Computed values

At the LAK on r2SCAN geometries level, MgZnO2 (Pmc21) with Al on 3.12% of the Zn sites (6.6×10²⁰ cm⁻³) (ordered alloy, periodic array of neutral dopants, at the undoped r2SCAN lattice, no spin-orbit coupling) (remark: the same calculation in HSE06 missed its lab check) shows a m*_opt along a (rigid-band model of the undoped host at the same electron density) of 0.432 m0, an optical mass for E ∥ b in the rigid-band model of the undoped crystal at matched electron density of 0.449 m0 and a m*_opt ∥ c (undoped host, rigid bands, same n) of 0.442 m0.